Calculated properties

Formula	Symmetry	Functional	Remark	Result
SrGa2B2N	I4/mmm	SevenNet-0 (machine-learned potential)	-	G$_{VRH}$ 12.76 GPa; Young's modulus (Voigt–Reuss–Hill average) 36.53 GPa; elastic constant C$_{11}$ 103.2 GPa; elastic constant C$_{12}$ 90.43 GPa; elastic constant C$_{13}$ 67.58 GPa; elastic constant C$_{33}$ 146.8 GPa
tetragonal BaMg$_{2}$Bi$_{2}$	I4/mmm	DFT-PBEsol	-	G$_{VRH}$ 15.29 GPa; Young's modulus (Voigt–Reuss–Hill average) 39.92 GPa; elastic constant C$_{11}$ 68.65 GPa; elastic constant C$_{12}$ 15.36 GPa; elastic constant C$_{13}$ 23.25 GPa; elastic constant C$_{33}$ 48.47 GPa
monoclinic Cd$_{2}$AgInS$_{4}$	Cm	PET-OMAD-S (machine-learned potential)	-	G$_{VRH}$ 16.01 GPa; Young's modulus (Voigt–Reuss–Hill average) 43.98 GPa; ν (Hill average) 0.373; polycrystalline P-wave velocity 4.015 km/s; aggregate shear-wave velocity V$_{S}$ 1.805 km/s; Debye characteristic temperature from elastic data 209.2 K
LiAgS	F-43m	PET-OMAD-S (machine-learned potential)	-	G$_{VRH}$ 17.79 GPa; Young's modulus (Voigt–Reuss–Hill average) 48.19 GPa; elastic constant C$_{11}$ 77.23 GPa; elastic constant C$_{12}$ 44.07 GPa; elastic constant C$_{44}$ 18.65 GPa; ν (Hill average) 0.354
orthorhombic HfTiCoNi	Amm2	SevenNet-0 (machine-learned potential)	-	G$_{VRH}$ 21.26 GPa; Young's modulus (Voigt–Reuss–Hill average) 60.83 GPa; ν (Hill average) 0.430; polycrystalline P-wave velocity 4.271 km/s; aggregate shear-wave velocity V$_{S}$ 1.493 km/s; Debye characteristic temperature from elastic data 205.0 K
Lu2ZnTiO6	R-3	SevenNet-0 (machine-learned potential)	-	G$_{VRH}$ 54.74 GPa; Young's modulus (Voigt–Reuss–Hill average) 143.2 GPa; elastic constant C$_{11}$ 256.1 GPa; elastic constant C$_{12}$ 138.7 GPa; elastic constant C$_{13}$ 59.75 GPa; elastic constant C$_{33}$ 157.1 GPa
LuSi2TaO8	I-4m2	DFT-PBEsol	-	G$_{VRH}$ 103.9 GPa; Young's modulus (Voigt–Reuss–Hill average) 269.7 GPa; elastic constant C$_{11}$ 418.1 GPa; elastic constant C$_{12}$ 64.07 GPa; elastic constant C$_{13}$ 141.9 GPa
hexagonal NbNiB	P$\bar{6}$2m	MACE-MPA-0 (machine-learned potential)	-	G$_{VRH}$ 106.2 GPa; Young's modulus (Voigt–Reuss–Hill average) 274.7 GPa; elastic constant C$_{11}$ 351.2 GPa; elastic constant C$_{12}$ 148.1 GPa; elastic constant C$_{13}$ 176.1 GPa; elastic constant C$_{33}$ 295.2 GPa
tetragonal LaSbO$_{4}$ (lanthanum orthoantimonate)	I4$_{1}$/a	DFT-r2SCAN	-	G$_{VRH}$ 39.17 GPa; Young's modulus (Voigt–Reuss–Hill average) 106.1 GPa; elastic constant C$_{11}$ 201.9 GPa; elastic constant C$_{12}$ 117.7 GPa; elastic constant C$_{13}$ 75.38 GPa
tetragonal B$_{5}$N$_{4}$P	I$\bar{4}$m2	DFT-PBEsol	-	G$_{VRH}$ 291.2 GPa; Young's modulus (Voigt–Reuss–Hill average) 666.6 GPa; elastic constant C$_{11}$ 695.2 GPa; elastic constant C$_{12}$ 48.34 GPa; elastic constant C$_{13}$ 172.2 GPa
orthorhombic InGa$_{4}$Sb$_{5}$	Imm2	DFT-PBEsol	-	G$_{VRH}$ 28.28 GPa; Young's modulus (Voigt–Reuss–Hill average) 71.23 GPa; ν (Hill average) 0.260; estimated Vickers hardness (empirical correlation) 4.270 GPa; polycrystalline P-wave velocity 3.939 km/s; aggregate shear-wave velocity V$_{S}$ 2.245 km/s
rhombohedral Hg$_{4}$ZnSe$_{2}$Te$_{3}$	R3m	Stillinger-Weber (force field)	-	G$_{VRH}$ 16.56 GPa; Young's modulus (Voigt–Reuss–Hill average) 44.55 GPa; elastic constant C$_{11}$ 69.63 GPa; elastic constant C$_{12}$ 36.57 GPa; elastic constant C$_{13}$ 35.24 GPa; elastic constant C$_{33}$ 79.01 GPa
tetragonal TiCuAl$_{6}$	P4/mmm	PET-OMAD-S (machine-learned potential)	-	G$_{VRH}$ 28.69 GPa; Young's modulus (Voigt–Reuss–Hill average) 77.91 GPa; elastic constant C$_{11}$ 166.9 GPa; elastic constant C$_{12}$ 72.84 GPa; elastic constant C$_{13}$ 51.15 GPa; elastic constant C$_{33}$ 143.7 GPa
rhombohedral Mg$_{2}$TiGeSe$_{6}$	R3	PET-OMAD-S (machine-learned potential)	-	G$_{VRH}$ 21.13 GPa; Young's modulus (Voigt–Reuss–Hill average) 56.83 GPa; elastic constant C$_{11}$ 98.18 GPa; elastic constant C$_{12}$ 53.89 GPa; elastic constant C$_{13}$ 42.16 GPa; elastic constant C$_{33}$ 81.81 GPa
tetragonal Sr$_{2}$Zn$_{2}$BiSbF$_{2}$	P4mm	DFT-HSE06	doubtful: the cell is unstable against strain in DFT	G$_{VRH}$ 16.36 GPa; Young's modulus (Voigt–Reuss–Hill average) 43.94 GPa; elastic constant C$_{11}$ 105.6 GPa; elastic constant C$_{12}$ 17.51 GPa; elastic constant C$_{13}$ 30.34 GPa; elastic constant C$_{33}$ 59.99 GPa
trigonal Ca$_{3}$Cd$_{2}$	P$\bar{3}$m1	DFT-PBEsol	-	G$_{VRH}$ 14.47 GPa; Young's modulus (Voigt–Reuss–Hill average) 37.04 GPa; elastic constant C$_{11}$ 45.34 GPa; elastic constant C$_{12}$ 21.28 GPa; elastic constant C$_{13}$ 16.19 GPa; elastic constant C$_{33}$ 55.01 GPa
cubic Ge$_{3}$P$_{4}$	P$\bar{4}$3m	DFT-r2SCAN	-	G$_{VRH}$ 48.20 GPa; Young's modulus (Voigt–Reuss–Hill average) 115.1 GPa; elastic constant C$_{11}$ 109.9 GPa; elastic constant C$_{12}$ 39.10 GPa; elastic constant C$_{44}$ 59.28 GPa
trigonal Mg$_{4}$SiGeO$_{8}$	P3m1	PET-OMat-S+D3(BJ) (machine-learned potential)	-	G$_{VRH}$ 65.47 GPa; Young's modulus (Voigt–Reuss–Hill average) 165.6 GPa; max. Γ phonon freq. (computed cell) 931.7 cm^-1; ΔE$_{mix}$ vs. P$\bar{3}$m1 Mg$_{2}$SiO$_{4}$ and P$\bar{3}$m1 Mg$_{2}$GeO$_{4}$ 1.518 meV/atom; ν (Hill average) 0.265; polycrystalline P-wave velocity 7.552 km/s
Mg3Ti3In2	Amm2	PET-OMat-S (machine-learned potential)	-	G$_{VRH}$ 28.11 GPa; Young's modulus (Voigt–Reuss–Hill average) 73.26 GPa; ν (Hill average) 0.303; polycrystalline P-wave velocity 4.624 km/s; aggregate shear-wave velocity V$_{S}$ 2.458 km/s; Debye characteristic temperature from elastic data 301.7 K
LiSr2NTe	P4/mmm	PET-OMAD-S (machine-learned potential)	-	G$_{VRH}$ 37.39 GPa; Young's modulus (Voigt–Reuss–Hill average) 89.47 GPa; elastic constant C$_{11}$ 111.8 GPa; elastic constant C$_{12}$ 19.68 GPa; elastic constant C$_{13}$ 28.89 GPa; elastic constant C$_{33}$ 70.09 GPa
cubic TiFeTe	F$\bar{4}$3m	DFT-PBEsol	-	G$_{VRH}$ 80.53 GPa; Young's modulus (Voigt–Reuss–Hill average) 207.5 GPa; elastic constant C$_{11}$ 301.3 GPa; elastic constant C$_{12}$ 94.19 GPa; elastic constant C$_{44}$ 68.01 GPa
monoclinic Na$_{5}$InO$_{4}$	P2/m	SevenNet-l3i5 (machine-learned potential)	-	G$_{VRH}$ 18.93 GPa; Young's modulus (Voigt–Reuss–Hill average) 50.85 GPa; ν (Hill average) 0.343; polycrystalline P-wave velocity 4.698 km/s; aggregate shear-wave velocity V$_{S}$ 2.297 km/s; Debye characteristic temperature from elastic data 321.9 K
tetragonal K$_{2}$HgSiSe$_{4}$	I$\bar{4}$2m	PET-MAD-S 1.6 (machine-learned potential)	-	G$_{VRH}$ 11.99 GPa; Young's modulus (Voigt–Reuss–Hill average) 30.71 GPa; elastic constant C$_{11}$ 38.69 GPa; elastic constant C$_{12}$ 13.66 GPa; elastic constant C$_{13}$ 9.45 GPa; elastic constant C$_{33}$ 73.69 GPa
rhombohedral Cd$_{2}$Hg$_{2}$ZnTe$_{5}$	R3m	DFT-PBEsol	-	G$_{VRH}$ 15.07 GPa; Young's modulus (Voigt–Reuss–Hill average) 40.44 GPa; elastic constant C$_{11}$ 65.93 GPa; elastic constant C$_{12}$ 32.43 GPa; elastic constant C$_{13}$ 28.72 GPa; elastic constant C$_{33}$ 72.78 GPa
orthorhombic SnSi$_{5}$	Imm2	GFN1-xTB (tight binding)	-	G$_{VRH}$ 39.89 GPa; Young's modulus (Voigt–Reuss–Hill average) 103.4 GPa; ν (Hill average) 0.296; estimated Vickers hardness (empirical correlation) 6.023 GPa; polycrystalline P-wave velocity 6.679 km/s; aggregate shear-wave velocity V$_{S}$ 3.597 km/s
rhombohedral BaNiBr$_{6}$	R$\bar{3}$m	PET-OMAD-S (machine-learned potential)	-	G$_{VRH}$ 11.09 GPa; Young's modulus (Voigt–Reuss–Hill average) 29.06 GPa; elastic constant C$_{11}$ 31.16 GPa; elastic constant C$_{12}$ 17.34 GPa; elastic constant C$_{13}$ 20.84 GPa; elastic constant C$_{33}$ 64.65 GPa
triclinic SrAuF$_{5}$	P$\bar{1}$	SevenNet-0 (machine-learned potential)	-	G$_{VRH}$ 11.36 GPa; Young's modulus (Voigt–Reuss–Hill average) 28.47 GPa; ν (Hill average) 0.253; polycrystalline P-wave velocity 2.700 km/s; aggregate shear-wave velocity V$_{S}$ 1.552 km/s; Debye characteristic temperature from elastic data 192.0 K
orthorhombic Ti$_{3}$NbN$_{2}$	Imm2	PET-OMat-S (machine-learned potential)	-	G$_{VRH}$ 78.77 GPa; Young's modulus (Voigt–Reuss–Hill average) 205.9 GPa; ν (Hill average) 0.307; polycrystalline P-wave velocity 7.113 km/s; aggregate shear-wave velocity V$_{S}$ 3.755 km/s; Debye characteristic temperature from elastic data 530.1 K
orthorhombic Ta$_{2}$Mo$_{3}$W	Cmmm	EAM (force field)	-	G$_{VRH}$ 103.5 GPa; Young's modulus (Voigt–Reuss–Hill average) 272.1 GPa; max. Γ phonon freq. (computed cell) 233.9 cm^-1; ΔE$_{mix}$ vs. Cmmm Ta$_{5}$W and Cmmm Mo$_{5}$W -57.26 meV/atom; ν (Hill average) 0.314; polycrystalline P-wave velocity 5.211 km/s
tetragonal CaIn$_{2}$Te$_{4}$	I4/m	PET-OMAD-S (machine-learned potential)	-	G$_{VRH}$ 9.29 GPa; Young's modulus (Voigt–Reuss–Hill average) 24.03 GPa; elastic constant C$_{11}$ 33.40 GPa; elastic constant C$_{12}$ 12.26 GPa; elastic constant C$_{13}$ 8.70 GPa; elastic constant C$_{33}$ 49.55 GPa
tetragonal Mg$_{4}$PdSn	I422	PET-OMat-S (machine-learned potential)	-	G$_{VRH}$ 15.54 GPa; Young's modulus (Voigt–Reuss–Hill average) 42.67 GPa; elastic constant C$_{11}$ 69.51 GPa; elastic constant C$_{12}$ 55.58 GPa; elastic constant C$_{13}$ 37.26 GPa; elastic constant C$_{33}$ 107.3 GPa
AgAlTe2	P3m1	AM05	-	G$_{VRH}$ 17.45 GPa; Young's modulus (Voigt–Reuss–Hill average) 47.37 GPa; elastic constant C$_{11}$ 75.89 GPa; elastic constant C$_{12}$ 40.09 GPa; elastic constant C$_{13}$ 38.89 GPa; elastic constant C$_{33}$ 120.5 GPa